Simulation summary

r2SCAN on r2SCAN+rVV10 geometries run on bare, unpassivated NiSi(010) (space group No. 62, Pnma setting, b shortest), intact adsorbed InCl3, surface coverage 0.89 nm⁻² (remark: the thin slab distorts; the surface is metastable, as it has a lower form; partly dissociated, with a bond stretched by over 18%; at best metastable, as a reacted form is lower) finished: work function of the adsorbate-covered surface = 4.68 eV
RPBE at r2SCAN's lattice run on 3C-SiC, N at an interstitial site (N_i), 3C polytype, charge 0, C2v symmetry, local vibrational mode: the highest of 4, mainly a stretch of C-N finished: harmonic vibrational frequency = 1295 cm^-1
harmonic transition-state theory on optB88-vdW//rev-vdW-DF2 run on Ir(CH2CHCH2)3* → Ir(CH2CHCH2)2* + CH2CHCH2* on Ir(100) (remark: the same calculation in rev-vdW-DF2 missed its lab check on barriers) finished: log10 of the forward rate constant in s⁻¹ at 200 °C = 7.3, log10 of the forward rate constant in s⁻¹ at 300 °C = 8.3, log10 of the forward rate constant in s⁻¹ at 400 °C = 9.0, 300 °C reverse rate constant per site at unit coverages, log10(k/s⁻¹) = -27.2, reactive sticking coefficient at 300 °C (log10) = 0.0
LAK on r2SCAN geometries run on amorphous In-Ga-Zn oxide (In:Ga:Zn = 5:1:6), O atom (bonded to 3 In and 1 Zn; 3.95 Å from the defect) at interstitial H (charge -1; as a hydroxyl; nearest metals Zn at 2.3 Å, In at 2.5 Å, Ga at 2.8 Å, In at 3.0 Å and Zn at 3.2 Å) (remark: such values missed their lab check; a learned potential made the glass; it may ionize in a larger cell; metals trap two of the electrons, and in HSE06 such forms are almost never as stable as charge +1; includes a lasting rearrangement of the glass) finished: oxygen-17 quadrupolar coupling C_Q = -1.41 MHz
r2SCAN+rVV10 run on TiO2-ended tetragonal SrTiO3(001) after HCl adsorption at 14.9 per nm² on the bare surface, 1.21 nm² surface cell (remark: a rebuilt layer, which a real surface needn't reach) finished: avg. Bader partial charge prior to modification, surface Ti binding 1 added Cl = 2.34 e, Q_Bader (mean, after modification) of surface Ti bonded to 1 added Cl = 2.29 e, ⟨d(Ti–O)⟩ of the intact back bonds before modification for surface Ti bonded to 1 of the added Cl atoms = 1.955 Å, mean interatomic distance along intact Ti–O back bonds in the modified surface, for surface Ti binding 1 added Cl = 1.940 Å
HSE run on baddeleyite-type HfO2, substitutional Pb on the Hf site (Pb_Hf), spin-1/2 center with charge +1 and roughly C1 symmetry finished: combined contribution of all hafnium atoms to the net spin magnetisation = -0.04 electrons, combined contribution of all oxygen atoms to the net spin magnetisation = 1.04 electrons, combined contribution of all lead atoms to the net spin magnetisation = 0.00 electrons
PBEsol on r2SCAN geometries run on hexagonal MoP (No. 187), Sn diffusing by the vacancy mechanism, occupying the Mo lattice site, associated with a missing Mo atom (remark: the same calculation in r2SCAN missed its lab check; a structure wasn't relaxed in its final electronic state; an upper bound) finished: activation energy for diffusion with a frozen-in vacancy concentration = 3.38 eV
r2SCAN+rVV10 run on rutile SnO2(110) hydroxylated with 4.7 terminal + 4.7 bridging OH nm⁻², with 2.3 OH nm⁻² exchanged for Br, 1.29 nm² surface cell (remark: sensitive to the slab's thickness) finished: surface-modification-induced change in vacuum level relative to the electrostatic potential at the slab center = 0.48 eV